Simulation summary

compound	space group	system	method	remark	mean Fermi velocity [×10⁵ m/s]
LuRuB2	Pnma	r2SCAN structure, axes b < a < c	HSE06	-	2.59
A15 GaNb3	Pm-3n	r2SCAN structure	LAK	the lattice has imaginary phonons at 295 K in one or more functionals	3.35
intermetallic Pd3Be	Cmcm	r2SCAN structure, axes a < c < b	HSE06	-	9.19
YIrGe (yttrium iridium germanide)	Pnma	r2SCAN structure, axes b < a < c	r2SCAN + spin-orbit coupling	-	4.03
intermetallic SrPd5	P6/mmm	r2SCAN structure	LAK	-	4.58
B2 ScCu	Pm-3m	r2SCAN structure	LAK	-	6.14
MgRh6P4 (magnesium rhodium phosphide)	P-6m2	r2SCAN structure	LAK	-	3.29
Ag5Pb2O6	P-31m	r2SCAN structure	HSE06	-	7.27
La6Ge3I5	C2/m	r2SCAN structure, axes b < c < a	r2SCAN	without dispersion, so weakly bound layers or chains may lie too far apart	4.31
intermetallic LuAu2	I4/mmm	r2SCAN structure	PBEsol	-	8.33
CaGaGe	P63/mmc	r2SCAN structure	HSE06	-	5.24
intermetallic MgAg2In	Fm-3m	r2SCAN structure	LAK	the lattice has imaginary phonons at 295 K in one or more functionals	14.8
intermetallic LuPdIn	P-62m	r2SCAN structure	PBEsol	-	4.83
AuBiPb2Te2S3	Pmmn	r2SCAN structure, axes a < c < b	PBEsol	without dispersion, so weakly bound layers or chains may lie too far apart	8.42
ScCo2Si2	I4/mmm	r2SCAN structure	LAK	-	5.45
intermetallic Co2Al9	P21/c	r2SCAN structure, axes a < b < c	r2SCAN	-	5.40